Simulation summary

Calculations on interstitial H next to interstitial H in alpha-Al2O3 [R-3c] (charge 0, Ci symmetry, atom: one of the defect's two H, with 1 H as neighbours) with r2SCAN yield an on-site force constant along the stiffest axis (all other atoms fixed) of 43.9 eV/Å², an on-site force constant along the intermediate principal axis (all other atoms fixed) of 5.61 eV/Å², a lowest eigenvalue of the single-atom Hessian (all other atoms frozen) of 2.32 eV/Å² and a harmonic zero-point energy difference (H minus D) of 83 meV.
With r2SCAN, we obtain for Al on Si's site next to interstitial H in diamond cubic Si [Fd-3m] (charge 0, Cs symmetry, atom: the defect's H, with 1 Si and 1 Al as neighbours) an on-site force constant along the stiffest axis (all other atoms fixed) of 18.3 eV/Å², an on-site force constant along the intermediate principal axis (all other atoms fixed) of 1.81 eV/Å², a lowest eigenvalue of the single-atom Hessian (all other atoms frozen) of 0.44 eV/Å² and a harmonic zero-point energy difference (H minus D) of 58 meV.